monoclinic HfO2 (P21/c), complex of substitutional yttrium on the hafnium site and substitutional scandium on the hafnium site, charge -1, spin 1/2, about C1 symmetry, nucleus: Hf with 7 O at 2.03 to 2.22 Å, 2.22 Å from the atom with the most spin
functional: HSE06
remark: this charge is never the stable one
net spin on the atom (in its Voronoi cell): -0.011 electrons
net p spin on the atom (in its PAW sphere): -0.001 electrons
net d spin on the atom (in its PAW sphere): -0.011 electrons